DFT results

1. ScAuSn (P63mc), (10-10) surface, 7.8 Å film: HSEsol density of states within about 0.2 eV of the Fermi level 0.426 states/eV per atom
2. rhombohedral La6IrO12 (R-3, No. 148): DFT-LDA largest spin moment on one atom 1.490 μB
3. trigonal RbCdInI6 (P312, No. 149): DFT (PBEsol) hole mass (harmonic mean over directions) 1.087 m_e, shear modulus (Hill average) 3.78 GPa, Young's modulus (Hill average) 10.14 GPa, elastic constant C11 22.35 GPa, elastic constant C12 11.48 GPa, elastic constant C13 8.23 GPa
4. trigonal Co2AlGe2(0001) slab (P-3m1, No. 164), film thickness 4.7 Å: DFT-LDA (remark: doubtful: it includes the strain energy of another functional's geometry) surface energy 1.26 J/m²
5. orthorhombic Cd8S5SeTe2 (Pmm2, No. 25), neutral cadmium vacancy (V_Cd) (site 1 of 6), 32 atoms per supercell: hybrid DFT (HSE06) computed gap between filled and empty levels 0.000 eV, net spin moment of the cell 2 μB, largest spin moment on one atom 0.348 μB
6. orthorhombic HfW2RuO8(010) slab (Cmm2, No. 35), film thickness 6.9 Å: PET-OMAD-S (machine-learned potential) surface energy 1.09 J/m²
7. hexagonal RbPbAs (P63mc, No. 186): PBEsol0 computed widest gap near the Fermi level 1.003 eV, computed gap between filled and empty levels 1.003 eV
8. rhombohedral Sr2TlSbO6 (R-3, No. 148), aluminum incorporated on the thallium sublattice (Al_Tl), on 1 of 4 sublattice sites: r²SCAN+rVV10 substitution energy -6.06 eV
9. tetragonal Au5Cu (P4/mmm, No. 123): DFT (r2SCAN) density of states within about 0.2 eV of the Fermi level 0.258 states/eV per atom
10. Ti2Ru3Al (P4/mmm): DFT-LDA density of states within about 0.2 eV of the Fermi level 0.411 states/eV per atom
11. tetragonal SrLa2Sn2(100) slab (P4/mbm, No. 127), film thickness 13.5 Å: SG4 work function 3.44 eV
12. NbCu2 (I4/mmm), (100) surface, 8.1 Å film: vdW-DF3-opt2 (remark: doubtful: it includes the strain energy of another functional's geometry) surface energy 2.32 J/m²